Formula, Symmetry, System, Functional, Remark, Result
Ga₆AlSb₇, "Imm2, no. 44", -, r²SCAN, -, formation energy -0.2 eV/atom
Ge5SiN8, F-43m, -, PET-OMat-S (machine-learned potential), -, shear modulus (Hill average) 171.8 GPa; Young's modulus (Hill average) 409.2 GPa; elastic constant C11 378.4 GPa; elastic constant C12 141.7 GPa; elastic constant C44 220.5 GPa; Poisson's ratio (Hill average) 0.191
hexagonal close-packed Zr, -, -, GGA-PBE, -, lowest optical phonon at the zone centre (negative if imaginary) 75.78 cm⁻¹
WHfS₂Se₂, "P-6m2, no. 187", -, LDA, -, volume 20 Å³/atom
B₄C₂Ge, "R3m, no. 160", at 3 gigapascals, GGA-PBE, -, volume 8 Å³/atom
Mo₃IrO₈, "R-3, no. 148", -, r²SCAN, -, density of states within about 0.4 eV of the Fermi level 0.218 states/eV per atom; spin polarisation near the Fermi level 85.22 %; largest spin moment on one atom 1.081 μB
Gd₂BiO₂, "I4/mmm, no. 139", -, LAK, -, volume 22 Å³/atom
SrAl₂TiO₆, "R32, no. 155", -, GGA-PBE, doubtful: it includes the strain energy of another functional's geometry, formation energy -2.8 eV/atom
HfZr2S6, P-3m1, -3% biaxial strain in the (0001) plane, PET-OMat-S+D3(BJ) (machine-learned potential), -, "energy relative to the unstrained cell 22.82 meV/atom; mean in-plane stress, positive in tension -4.547 GPa"
Ag₂InTaO₅, "P4mm, no. 99", at 10 gigapascals, GGA-PBE, -, volume 14 Å³/atom
RhPt, "R-3m, no. 166", +1.2% [1-100]/[11-20] shear strain, PET-OMAD-S (machine-learned potential), without LO-TO splitting, highest zone-center phonon frequency 225 cm-1
Sc₂Os₃Co₂B₄, "Pbam, no. 55", -, GGA-PBE, -, volume 11 Å³/atom